galena (lead monosulfide) by LDA => computed gap between filled and empty levels 0.052 eV
Ge7Nb10 (11-20) (P-31m), 7.8 Å thick film by r²SCAN => density of states within about 0.2 eV of the Fermi level 0.550 states/eV per atom
C3HfSi2 (P3m1), substitutional Ta impurity at the Si site (TaSi) (site 3 of 4), 1 of 16 replaced by r²SCAN => substitution energy 1.4 eV
beta-selenious anhydride by HSE06+D3(BJ) => computed widest gap near the Fermi level 5.193 eV, computed gap between filled and empty levels 5.193 eV
HfAgZn (P-62m), neutral Ag-on-Hf antisite, 27-atom cell by r²SCAN => density of states within about 0.4 eV of the Fermi level 0.568 states/eV per atom
molybdenum monophosphide (110) (I41md), 7.9 Å thick film by LDA (remark: doubtful: it includes the strain energy of another functional's geometry) => surface energy 2.3 J/m²
CaN2Sn (R-3m) by SevenNet-0 (machine-learned potential) => bulk modulus 126 GPa
F6GaPd (010) (P-1), 7.5 Å thick film by PBEsol+DMFT => largest lasting moment of a d shell in the paramagnet 0.929 μB, largest instantaneous moment of a d shell 1.184 μB
C5Cr2Ta2Ti (R3m) by r²SCAN (remark: not the ground state) => lattice constant a 3.102 Å, lattice constant c 36.56 Å
CoNi4 (10-11) (R-3m), 8.5 Å thick film by PBEsol => work function 4.9 eV
Zr3TiS8, As substituting for S (next to 1 Ti and 2 Zr) in a sheet, 1 in 24 by PBEsol (remark: doubtful) => substitution energy 2.5 eV
InSb5Te9 (Cm), ultrathin sheet, 1 layer thick by r2SCAN+D3(BJ) => energy of formation -0.1 eV per atom
MnSe (Amm2), As substituting for Se (5-fold site), 1 in 12 by r2SCAN+rVV10 => substitution energy 1.7 eV
Cs2PdSb2 (C2/c), Au substituting for Pd, 1 in 6 by r²SCAN => net spin moment of the cell 1 μB, largest spin moment on one atom 0.072 μB
AgPd4 (C2/m), substitutional Cu impurity at the Pd site (CuPd) (next to 4 Ag and 8 Pd), 1 of 28 replaced by r²SCAN => lattice constant a 4.825 Å, lattice constant b 13.93 Å, lattice constant c 2.775 Å, mean distance from the doped site to its 12 nearest neighbours 2.757 Å, change in volume per atom -0.559 %
CHf2N2Nb (110) (I4mm), 6.7 Å thick film by r²SCAN => mean distance to the nearest neighbour 2.179 Å, distance between the film's outermost nuclei 4.733 Å, shortest distance between two atoms 2.030 Å
Ca2AgCu3P4 (P-4m2) by PBEsol+D3(BJ) (remark: doubtful) => extinction coefficient at 589 nm 2.021
damiaoite (In2Pt), substitutional Si impurity at the Pt site (SiPt), x_Si = 25% by LDA => density of states within about 0.4 eV of the Fermi level 0.308 states/eV per atom
ScHf6N8 (Fm-3m) by PBEsol (remark: doubtful) => density of states within about 0.4 eV of the Fermi level 0.171 states/eV per atom
AlCCo2Fe (P2/m) by r²SCAN => density of states within about 0.4 eV of the Fermi level 0.564 states/eV per atom, spin polarisation near the Fermi level -33.64 %, largest spin moment on one atom 2.124 μB
AuHf4Rh (P4/mmm), neutral vacant Hf site (VHf) (12-fold site), 24-atom supercell, referenced to the pure elements by HSE06 (remark: doubtful: it includes the strain energy of another functional's geometry) => defect formation energy 3.8 eV
silver antimony disulfide (100) (P4mm), 8.2 Å thick film by r²SCAN => surface energy 0.2 J/m²
B6Hf2Sc (P-31m), neutral Sc antisite on the Hf site (ScHf), 27-atom supercell, referenced to the pure elements by revTPSS (remark: doubtful: it includes the strain energy of another functional's geometry) => defect formation energy 0.8 eV
CuSbTe (Pnma), (100) surface, 12.8 Å film by r²SCAN => surface energy 0.3 J/m²
CuIrRu (101) (P4/nmm), 10.4 Å thick film by SG4 => work function 4.6 eV
As4In7P2Sb (Cm), substitutional Si impurity at the In site (SiIn) (site 7 of 7), 1 of 21 replaced by LDA => computed gap between filled and empty levels 0.000 eV
S6Se2VW3 (Imm2) by optB88-vdW => density of states within about 0.4 eV of the Fermi level 0.337 states/eV per atom
Ca3WN3 (P63/m), C substituting for N, 1 in 12 by r2SCAN+rVV10 (remark: doubtful: it includes the strain energy of another functional's geometry) => substitution energy 2.0 eV
CrRu2 (C2/m), (001) surface, 18.1 Å film by LDA => work function 5.0 eV
Cu5Pt4 (001) (I4/mmm), 5.7 Å thick film by r²SCAN => surface energy 2.0 J/m²
In3Ti2 (P4/m) by PBEsol => lowest optical phonon at the zone centre (negative if imaginary) 96.80 cm⁻¹
Nb4Ru (C2/m) by rMS-RPBEl => density of states within about 0.2 eV of the Fermi level 0.742 states/eV per atom